rev-vdW-DF2 predicts that Hf(NH2)F4 adsorbed on Hf/N-terminated HfN(100) has a shortest bond from adsorbate Hf to surface N of 2.25 Å, a shortest bond from adsorbate Hf to surface Hf of 3.33 Å, a shortest bond from adsorbate F to surface Hf of 2.18 Å, a shortest bond from adsorbate N to surface Hf of 2.30 Å, a longest Hf-F bond length within the adsorbate of 2.10 Å and a Hf-N bond length within the adsorbate of 2.18 Å.